With hybrid DFT (HSE06), we obtain for As₃O₁₆PSc₂V₂ (space group Cm) a net moment of 0.17 μB/atom.
Calculations on the (010) surface of FeAuSb4 (space group P21/c) (12.8 Å film) with hybrid DFT (HSE06) yield a net moment of 0.31 μB/atom.
With DFT (r2SCAN), we obtain for Ru3Ir3Co (space group R3m) a net moment of 0.28 μB/atom.
Calculations on Co₃FeNi₈ (space group P3̄1m) with DFT (r2SCAN) yield a net moment of 1.16 μB/atom.
With DFT (PBEsol), we obtain for AsFe₃ (space group P6₃/mmc) a net moment of 1.48 μB/atom.
With DFT (r2SCAN), we obtain for a (101̄0)-oriented film of Al₆FeGa₂ (~12 Å thick, indexed on the ordered crystal's axes, outermost Al replaced by In) a net moment of 0.10 μB/atom.
Calculations on CdCo₈Si₆Zn (space group R3) with DFT (r2SCAN) yield a net moment of 0.27 μB/atom.
With DFT (PBEsol), we obtain for CaFeGe₂Mn(100) (space group I4̄m2) (slab thickness = 3.9 Å) a net moment of 0.95 μB/atom.